{"compound": "ReTc3", "space_group": "Pm-3n", "system": "(321) surface", "method": "DFT (PBEsol)", "work function Φ [eV]": 4.56}
{"compound": "(2 0 1)-oriented Cr16NiBeCd6S32 surface", "space_group": "No. 8", "method": "r2SCAN meta-GGA", "remark": "may be polar", "γ_surf [J/m2]": 1.00}
{"compound": "Be2CdO3", "space_group": "No. 44", "method": "r2SCAN meta-GGA", "computed bandgap energy [eV]": 2.23}
{"compound": "(1 0 0)-oriented Sn3Sb4 surface", "space_group": "No. 215", "method": "r2SCAN+rVV10", "γ_surf [J/m2]": 0.47}
{"compound": "K2Cd4MnO16ClH8", "space_group": "No. 1", "method": "r2SCAN meta-GGA", "average volume per atom [Å³/atom]": 12.8}
{"compound": "CoY", "space_group": "No. 62", "system": "double counting: fixed, bands: pbesol, kelvin: 600", "method": "PBEsol+DMFT at 600 K with a fixed double counting", "magnetic-ion character at the poorer band edge in DMFT, set to 0 if gapless or if a wide band determines the gap [%]": 0.00}
{"compound": "NiYBaO4", "space_group": "No. 123", "method": "r2SCAN+U", "computed smallest valence-to-conduction band separation at the same k-point [eV]": 1.64}
{"compound": "3R-CaSi2", "space_group": "R-3m", "method": "r2SCAN+rVV10", "density ρ [g/cm^3]": 2.40, "energy above the convex hull of competing phases [meV per atom]": -13, "cohesive energy [eV/atom]": 4.40, "DOS at EF [per eV per atom]": 0.22, "expt.": "CaSi2 (C12, R-3m): density 2.5 g/cm³"}
{"compound": "Ga3NiO3", "space_group": "No. 150", "method": "r2SCAN meta-GGA", "remark": "the magnetic order is undecided", "magnetic moment per atom [μ_B/atom]": 0.01}
{"compound": "SnCu3O4", "space_group": "No. 2", "method": "r2SCAN+rVV10", "remark": "the magnetic order is undecided", "max. atomic moment [μ_B]": 0.64, "saturation magnetization [T]": 0.12, "energy of the lowest non-ferromagnetic order relative to the ferromagnetic state [meV per magnetic atom]": 0.0}
{"compound": "W2AcAs5", "space_group": "No. 2", "system": "no spin", "method": "r2SCAN+rVV10", "ΔHf [eV/atom]": -0.46}
{"compound": "(1 5 0)-oriented ZnZr2N surface", "space_group": "No. 63", "method": "r2SCAN meta-GGA", "γ_surf [J/m2]": 1.62}
{"compound": "Mo2AlFeNa2O10", "space_group": "No. 1", "method": "r2SCAN+U", "average volume per atom [Å³/atom]": 13.2}
{"compound": "ZrHfNi2S6", "space_group": "No. 166", "method": "r2SCAN+rVV10", "average volume per atom [Å³/atom]": 20.0}
{"compound": "Ta3BC2", "space_group": "Pmmn", "system": "(001) surface", "method": "r2SCAN meta-GGA", "γ_surf [J/m2]": 1.62}
{"compound": "Fe2SiO3Se", "space_group": "No. 139", "method": "r2SCAN+rVV10", "max. atomic moment [μ_B]": 3.22, "saturation magnetization [T]": 0.00, "energy of the lowest non-ferromagnetic order relative to the ferromagnetic state [meV per magnetic atom]": -63}